PBEsol gives neutral V(Mn) (site 1 of 2) in α-manganic oxide (space group Ia-3, #206) (40-atom simulation cell) a net spin magnetisation per cell of 57 Bohr magnetons and a max. atomic spin moment ms of 3.325 Bohr magnetons.
r2SCAN gives Mg(Fe) in Sr2FeO3F (space group I4mm, #107) (1 of 4 replaced) a net spin magnetisation per cell of 4 Bohr magnetons and a max. atomic spin moment ms of 3.757 Bohr magnetons.
HSEsol predicts that Se(S) (site 1 of 3) in a sheet of iron niobium sulfide FeNb2S6 (1 of 18 replaced) has a net spin magnetisation per cell of 7.997 Bohr magnetons and a max. atomic spin moment ms of 2.997 Bohr magnetons.
HSE06+D3(BJ) predicts that a neutral Ti vacancy in TiClI2 (space group Ama2) (32-atom cell) (remark: doubtful: the run may have ended in a false, metastable or unconverged electronic or spin state) has a net spin magnetisation per cell of 0.000 Bohr magnetons and a max. atomic spin moment ms of 0.843 Bohr magnetons.
r2SCAN predicts that Cd(Ga) (site 2 of 3) in copper gallium aluminum oxide Cu4Ga3AlO8 (space group P2/m, #10) (1 of 6 replaced) has a net spin magnetisation per cell of 1 Bohr magnetons and a max. atomic spin moment ms of 0.122 Bohr magnetons.
HSE06 predicts that Fe(Be) in zinc blende beryllium selenide (1 of 27 replaced) has a net spin magnetisation per cell of 4 Bohr magnetons and a max. atomic spin moment ms of 3.499 Bohr magnetons.
LDA predicts that Br(Se) (3-fold site) in AgSe3I (space group Pmna, #53) (1 of 24 replaced) has a net spin magnetisation per cell of 1 Bohr magnetons and a max. atomic spin moment ms of 0.543 Bohr magnetons.
PBEsol predicts that neutral V(Y) (site 1 of 2) in yttrium scandium indium nitride Y2Sc3InN6 (space group Pm, #6) (24-atom simulation cell) (remark: doubtful) has a net spin magnetisation per cell of 0.449 Bohr magnetons and a max. atomic spin moment ms of 0.092 Bohr magnetons.
PBEsol predicts that Si substituting for Bi (site 2 of 2) in LaScBi2O6 (space group R3) (1 in 6) (remark: doubtful) has a net spin magnetisation per cell of 0.125 Bohr magnetons and a max. atomic spin moment ms of 0.004 Bohr magnetons.
MS1 predicts that Cl(S) (next to 3 Cu and 1 Si) in Cu2SiS3 (space group Cm, #8) (1 of 18 replaced) has a net spin magnetisation per cell of 0.999 Bohr magnetons and a max. atomic spin moment ms of 0.191 Bohr magnetons.
PBEsol+SOC predicts that Fe(Al) (next to 3 C) in Al6C3N2 (space group R-3m, #166) (1 of 24 replaced) (remark: doubtful: the moment doesn't fit the electron count, so bands are partly filled on this k-mesh) has a net spin magnetisation per cell of 3.882 Bohr magnetons, a max. atomic spin moment ms of 2.797 Bohr magnetons and a largest orbital moment magnitude on any atom of 0.016 Bohr magnetons.
PBEsol+SOC gives Ni(Ga) in 2H β-gallium monoselenide (1 of 16 replaced) (remark: doubtful: the moment doesn't fit the electron count, so bands are partly filled on this k-mesh) a net spin magnetisation per cell of 0.769 Bohr magnetons, a max. atomic spin moment ms of 0.486 Bohr magnetons and a largest orbital moment magnitude on any atom of 0.171 Bohr magnetons.
LDA gives N(O) in Cd2OS (space group P3m1, #156) (doped with 11.1% nitrogen) (remark: doubtful) a net spin magnetisation per cell of 0.003 Bohr magnetons and a max. atomic spin moment ms of 0.000 Bohr magnetons.
WC predicts that neutral V(Cs) in cesium tetrachloroplatinate(II) (space group P4/mmm, #123) (28-atom simulation cell) has a net spin magnetisation per cell of 1 Bohr magnetons and a max. atomic spin moment ms of 0.146 Bohr magnetons.
r²SCAN+rVV10 predicts that Zn(Na) (site 2 of 2) in ordered Na0.75Li0.25I (space group Cmmm, #65) (1 of 12 replaced) has a net spin magnetisation per cell of 1 Bohr magnetons and a max. atomic spin moment ms of 0.524 Bohr magnetons.
r²SCAN+D3(BJ)-ATM predicts that Te(Zn) (site 1 of 2) in α-trizinc divanadate (1 of 6 replaced) has a net spin magnetisation per cell of 2 Bohr magnetons and a max. atomic spin moment ms of 0.762 Bohr magnetons.